First-principles data

Within DFT (PBEsol), the (001) surface of CaMg4Ag2 in P42/mnm (9.1 Å film) is found to have a surface energy γ of 0.86 J m⁻².

Within DFT (PBEsol), the point defect Cd(Ca) (site 3 of 3) in 5H-CaAlSi (1 in every 15 substituted) (remark: doubtful) is found to have a substitutional energy of 2.31 eV.

The point defect Bi(Pt) in B20 PtAl in P2₁3, No. 198 (1 in every 16 substituted) was studied in PET-OMat-S (machine-learned potential), where its substitutional energy equals 4.47 eV.

The point defect V(Au)⁰ (site 2 of 4) in Au6 Ti1 Y1 in Pmm2, No. 25 (32-site supercell) was studied in r2SCAN meta-GGA, where its DOS near EF (about ±0.4 eV) equals 0.500 states/eV per atom.

Within HSE06 hybrid DFT, the point defect V(As)⁰ in As1 Pb1 Rb1 in P6₃mc, No. 186 (24-site supercell) (remark: doubtful: the cell, or its vacuum, may be too small for this result) is found to have a calculated largest spacing between adjacent energy levels near the Fermi level of 0.412 eV.

Within DFT (PBEsol), Cu1 Ni1(0 0 1) surface in C2/m, No. 12 (film thickness 3.8 Å) is found to have a DOS near EF (about ±0.2 eV) of 1.793 states/eV per atom, a spin polarisation of the electronic states near the Fermi level of -52.19 % and a max. atomic spin moment ms of 0.267 μB.

Within HISS, a (101̄0) slab of P1 Te2 Y3 (≈11-Å-thick layer with the outermost Te substituted by Se, indices in the ordered crystal's lattice basis) is found to have a calculated band gap Eg of 0.00 eV.

Within r2SCAN meta-GGA, Ni5 O8(1 0 0) surface in C2/m, No. 12 (film thickness 13.5 Å) (remark: not the ground state) is found to have a max. atomic spin moment ms of 1.569 μB.

Within HSE03, In1 Pd2 Th2(1 0 0) surface in P4/mbm, No. 127 (film thickness 15.6 Å) (remark: doubtful: it includes the strain energy of another functional's geometry) is found to have a surface energy γ of 1.54 J m⁻².

Within PET-OMat-S (machine-learned potential), a neutral Ge interstitial in Mn2Ga2Ge in P-3m1 (30-atom cell, from the pure elements) is found to have a formation enthalpy of 1.42 eV.

Within HSE06 hybrid DFT, the point defect Se(W) in Ba3 O9 W2 in R3̄c, No. 167 (1 in every 4 substituted) (remark: doubtful) is found to have a substitutional energy of 6.67 eV.

Within MS-B86bl, a (101̄0) slab of Mn1 Ni5 (approximately 7 Å in thickness, {11-20}-oriented in the parent hexagonal frame, platinum in place of the outermost nickel) is found to have a vacuum work function of 5.06 eV.